At the HSE06 on r²SCAN geometries level, a Ga atom (bonded to 4 O; 2.62 Å from the defect) at interstitial H (charge +1; as a hydroxyl; nearest metals Zn at 2.3 Å, In at 2.6 Å, Ga at 2.6 Å, Zn at 2.7 Å and In at 3.0 Å) in amorphous InGaZnO4 generated with a cooling rate of 270 K/ps (remark: such values missed their lab check; a learned potential made the glass) shows a quadrupole interaction constant C_Q of the ⁷¹Ga nucleus of 20.2 MHz.